First-principles data

Q: What does HSE give for Na3Ce2ScSe6 (space group C2/m)?
A: The calculated least direct gap is 2.94 eV.

Task: estimate the HSE result for C4H8N10O6 (space group P-1).
Answer: calculated least direct gap 3.24 eV and calculated band gap with spin-orbit coupling 3.24 eV